Simulation summary

crystal  space group  case  theory  remark  highest-frequency Γ mode without LO–TO splitting [1/cm]
KLa2FeO6  R-3  -  DFT-HSE06  without LO-TO splitting  652
Mg₃Mn₃Se₄Te₂  P3m1, no. 156  -  DFT-PBEsol  not the ground state; without LO-TO splitting  288
Ti₂CoAl₃  R-3m, no. 166  using the Ti₂AgAl₃ cell parameters  SevenNet-0 (machine-learned potential)  without LO-TO splitting  446
In5NAs4  Imm2  -  DFT-r2SCAN  without LO-TO splitting  497
ordered Si₀.₁Ge₀.₉  I-4m2, no. 119  uniaxial [110] strain of +1.6%  DFT-r2SCAN  without LO-TO splitting  394
AgAu5In2  I4/mmm  -  PET-MAD-S 1.6 (machine-learned potential)  without LO-TO splitting  144
NbNi₄Ga  C2/m, no. 12  (010) plane strained biaxially by +1%  SevenNet-0 (machine-learned potential)  without LO-TO splitting  245
Cs5H4F  C2/m  -  DFT-HSE06  without LO-TO splitting  653
AsTaO4  I41/a  -  DFT-PBEsol  without LO-TO splitting  757
BeCu₂SnSeS₃  P1, no. 1  -  DFT-r2SCAN  without LO-TO splitting  502
Ba₂SrS₃  Immm, no. 71  -  PET-OMAD-S (machine-learned potential)  without LO-TO splitting  207
PtRuNi2Si2  P4mm  -  PET-OMat-S (machine-learned potential)  without LO-TO splitting  429